With r2SCAN meta-GGA, we obtain for a (101)-oriented Y6Ni2Rh surface (Immm, orthorhombic) (NM calculation) a surface energy σ of 1.06 J/m2. With r2SCAN meta-GGA, we obtain for the (101) surface of FeB4 (Pnnm) a surface energy σ of 1.81 J/m2. Calculations on a (10-11)-oriented Ti8O13 surface (R-3, rhombohedral) with r2SCAN meta-GGA yield a surface energy σ of 0.95 J/m2. With r2SCAN meta-GGA, we obtain for a (031)-oriented Ta3Al2Si4 surface (Fddd, orthorhombic) a surface energy σ of 2.17 J/m2. With r²SCAN+rVV10, we obtain for a (100)-oriented BaTeS3 surface (Pnma, orthorhombic) a surface energy σ of 0.38 J/m2. Calculations on the (100) surface of SrDy2O4 (Pnma) with r2SCAN meta-GGA yield a surface energy σ of 1.18 J/m2. With r2SCAN meta-GGA, we obtain for a (130)-oriented MnRh4Sn6 surface (I-42m, tetragonal) a surface energy σ of 1.18 J/m2. With r2SCAN meta-GGA, we obtain for the (103) surface of Ba3Sn2 (P43212) a surface energy σ of 0.53 J/m2. Calculations on the (10-1) surface of PtIn (C2/m) with r2SCAN meta-GGA yield a surface energy σ of 1.19 J/m2. Calculations on a (001)-oriented LiZn2InSe4 surface (I-42m, tetragonal) with r²SCAN+rVV10 yield a surface energy σ of 0.67 J/m2. With r2SCAN meta-GGA, we obtain for the (131) surface of Gd2Ni8P (Amm2) a surface energy σ of 1.85 J/m2. With r²SCAN+rVV10, we obtain for the (010) surface of Y2SeS2 (Immm) a surface energy σ of 0.61 J/m2. With r2SCAN meta-GGA, we obtain for a (310)-oriented CuAl2-type Cr2B surface (NM calculation) a surface energy σ of 4.03 J/m2. Calculations on a (10-11)-oriented ScRuGe surface (P-62m, hexagonal) with r2SCAN meta-GGA yield a surface energy σ of 1.98 J/m2. With r2SCAN meta-GGA, we obtain for a (20-21)-oriented Sc3Ni2Zn3 surface (P-62m, hexagonal) (NM calculation) a surface energy σ of 1.41 J/m2. With r2SCAN meta-GGA, we obtain for the (10-12) surface of Fe5Si3 (P63/mcm) a surface energy σ of 1.80 J/m2.